Computed values

According to optPBE-vdW, V2Rh2ZnIn (P4mm, #99) has an energy of mixing from VRhZn and VRhIn in the P4/nmm structure of 35.38 meV/atom.
According to PBEsol, GdCo2Ge2 (I4/mmm, #139) (remark: not the ground state) has a density of states within about 0.2 eV of the Fermi level of 0.693 states/eV per atom, a spin polarisation near the Fermi level of 7.73 % and a largest spin moment on one atom of 6.989 μB.
As measured, unstrained MnNi3 (ordered fcc, Pm-3m) has a band gap of 0 eV (metallic, no gap). At the PBEsol level, L12 MnNi3 (Pm-3m, #221) (+0.8% biaxial strain in the (001) plane) shows a calculated band gap of 0.00 eV.
According to PBEsol, CsCdCuSe2 (Cmme, #67) has a hole mass (harmonic mean over directions) of 0.992 m_e, a shear modulus (Hill average) of 9.35 GPa, a Young's modulus (Hill average) of 24.35 GPa, a Poisson's ratio (Hill average) of 0.301 and a longitudinal speed of sound in a polycrystal of 2.459 km/s.
At the HSE06+BSE level, RbKP2F8 (C2, #5) (on the lattice of RbKAs2F8) shows a binding energy of the lowest direct exciton of 2.247 eV, an energy of the lowest bright exciton of 4.160 eV and a refractive index at 589 nm with excitons of 1.566.
According to PBEsol, PrNiSi (P4/nmm, #129) has a density of states within about 0.2 eV of the Fermi level of 2.459 states/eV per atom, a spin polarisation near the Fermi level of 72.31 % and a largest spin moment on one atom of 2.034 μB.
When unstrained CaO (Fm-3m) is measured, the static permittivity is 11.8 (283 K, at 2 MHz). According to PBEsol, rock-salt calcium oxide (-1.6% uniaxial strain along [110]) has a static dielectric constant of 15.1.
At the PBEsol level, Sr2PtP (Amm2, #38) shows a resistivity at 300 K of 70.2 μΩ cm.